Computed values

Crystal  Symmetry  Case  Theory  Result
CuCdI3  R-3m  -  optB86b-vdW  formation energy -0.39 eV per atom
ZnMg₂O₃  No. 139  -  r2SCAN meta-GGA  net magnetic moment 0.00 μB per atom
SbO₅P  No. 15  -  r2SCAN meta-GGA  formation energy -1.93 eV per atom
Li2Mg3F8  C2/m  -  r2SCAN meta-GGA  density 2.97 g/cm³; cohesive energy 4.77 eV/atom
BeCs₂O₂  No. 14  (1 1 1̄) facet  r2SCAN+rVV10  surface energy 0.31 J/m²
Al2O3: the α-Al2O3(0001) surface with 2 Al and 2 F added, and 1 O removed, structure dbef3d  -  -  r2SCAN meta-GGA  energy from the start -0.44 eV
UCeCaO₆  No. 156  -  DFT (PBEsol)  density 7.34 g/cm³
Pt₃Er₅  No. 140  (1 1 2) facet  r2SCAN meta-GGA  surface energy 1.09 J/m²